According to PBEsol, FeB2 (space group Pnma) (at 20 GPa) (remark: without LO-TO splitting) has a highest zone-center phonon of 1000 cm⁻¹.
According to PBEsol, monoclinic ordered SnPbS1.5Se0.5 (space group Cm) has a volume of 25 Å³ per atom.
According to HSE06+D3(BJ), monoclinic CoAsO4 (space group C2/m) ((100)-plane biaxial strain: -1.2%) has a theoretical smallest direct gap of 4.729 eV, an energy relative to the unstrained cell of 5.349 meV/atom and a mean in-plane stress, positive in tension of -7.245 GPa.
At the PET-OMAD-S (machine-learned potential) level, Mg2ZnTe3 (space group P63/mcm) shows a mean lattice thermal conductivity at 300 K of 1.597 W/(m K), a lattice thermal conductivity across the c axis at 300 K of 1.584 W/(m K), a lattice thermal conductivity along the c axis at 300 K of 1.624 W/(m K) and a mean lattice thermal conductivity at 300 K with a single isotope of each element of 1.617 W/(m K).